Calculated properties

ordered Ge0.5Si0.5O2 (Cmmm, orthorhombic), In_{Ge}, 1 in 4 | LDA (remark: doubtful: it includes the strain energy of another functional's geometry) | substitution energy: 3.46 eV
Mg2AlNbO6 (R3, rhombohedral), Ge_{Al}, 1 in 4 | LDA | total magnetic moment per cell: 1 Bohr magnetons | maximum spin magnetic moment on a single atom: 0.183 Bohr magnetons
FeNi2LiAl2 (Pm) | PBE | density of states within about 0.4 eV of the Fermi energy: 0.564 states/eV per atom | spin polarization near E_F: -24.34 % | maximum spin magnetic moment on a single atom: 2.179 Bohr magnetons
ordered Sn0.2Si0.8C (R3m, rhombohedral), neutral Va_{Si} (site 2 of 4), 30-atom cell, from the pure elements | SevenNet-l3i5 (machine-learned potential) | formation energy: 6.48 eV
SrFI (P4/nmm), sheet, 1 layer | PBE+D3 | IP: 6.72 eV
MoSTe (Cm, monoclinic), two-dimensional (2D) nanosheet, 1 layer | PBE+D3(BJ) (remark: doubtful) | conduction band minimum below the vacuum level: 3.54 eV
PtTe2 (platinum ditelluride), P_{Te} in a sheet, 12.5% P | r2SCAN (remark: doubtful) | IP: 4.72 eV
AlCu (11-20) surface (R-3m, rhombohedral), 8.3 Å film | PBE | work function: 4.46 eV
ordered In0.5Ga0.5Sb, (11-20)-cut slab, about 9 Å thick, with As for the outermost Sb | PBE | IP: 4.88 eV
BAl2As2Sb (Imm2, orthorhombic) | MACE-MPA-0 (machine-learned potential) | formation enthalpy: -0.11 eV/atom
SnSi3 (R-3m), neutral Si vacancy (next to 4 Si), 32-atom cell | WC | density of states within about 0.4 eV of the Fermi energy: 0.172 states/eV per atom
ordered PtGe0.5Si0.5 (Pmc2_1, orthorhombic) | PET-MAD-S 1.6 (machine-learned potential) | min. optical phonon freq. at Γ (imag. as negative): -32.46 cm^-1